Computed values

the reaction chd* → cyclo[CH2CHCHCHCHCH]* + H* on Ir(111) precovered with 1.9 (Cp) per nm² (1.61 nm² cell, chd: 1,3-cyclohexadiene) was studied in r2SCAN+rVV10//rev-vdW-DF2 (remark: the same calculation in rev-vdW-DF2 missed its lab check on clean surfaces' barriers; the layer has a lower arrangement that the search missed; the clean surface's cell may differ in width), where its difference in gas-referenced transition-state energy between the covered and clean surfaces (covered − clean) equals 0.57 eV. Within rev-vdW-DF2, adsorbed CH3OH splitting into adsorbed CH3 and OH on Rh(111) predosed with 1.9 (EtCp) per nm² (simulation cell of 1.57 nm² in the surface plane) (remark: this method missed its lab check on clean surfaces' barriers; it binds differently on the clean surface; the clean surface's cell may differ in width) is found to have a difference in gas-referenced transition-state energy between the covered and clean surfaces (covered − clean) of 0.31 eV. Within r2SCAN+rVV10//rev-vdW-DF2, the reaction of adsorbed CH3OH with adsorbed Br to give adsorbed CH3O and adsorbed HBr on Mo(321) pre-covered with 6.3 Br atoms per nm² (simulation cell of 1.11 nm² in the surface plane) (remark: the same calculation in rev-vdW-DF2 missed its lab check on clean surfaces' barriers; it binds differently on the clean surface) is found to have a difference in gas-referenced transition-state energy between the covered and clean surfaces (covered − clean) of 0.86 eV. CH3OH* → CH3O* + H* on EtCp-precovered Ru(10-15) (1.8 EtCp/nm²) (simulation cell of 1.69 nm² in the surface plane) was studied in r2SCAN+rVV10//rev-vdW-DF2 (remark: the same calculation in rev-vdW-DF2 missed its lab check on clean surfaces' barriers; the clean surface's cell may differ in width), where its difference in gas-referenced transition-state energy between the covered and clean surfaces (covered − clean) equals 0.33 eV.